DFT results

Within HSE, ZnBeO2 (Pna21) is found to have a calculated smallest valence-to-conduction band separation at the same k-point of 4.70 eV.

V2W3O12 (No. 60) was studied in r2SCAN+U, where its volume per atom equals 16.8 A^3/atom.